Within PBE, the neutral oxygen vacancy (VO) (next to 1 Nb and 1 Ta) in TaNbO5 (Pmc21, #26) (simulation box of 28 atoms) (remark: doubtful: the moment doesn't fit the electron count, so bands are partly filled on this k-mesh) is found to have a net magnetic moment of the simulation cell (spin only) of 0.648 μ_B and a maximum local spin moment of 0.271 μ_B.

The neutral arsenic vacancy (VAs) in Al3P2As (P3m1, #156) (simulation box of 24 atoms) was studied in r2SCAN (remark: doubtful: the moment doesn't fit the electron count, so bands are partly filled on this k-mesh), where its net magnetic moment of the simulation cell (spin only) equals 0.778 μ_B and its maximum local spin moment equals 0.057 μ_B.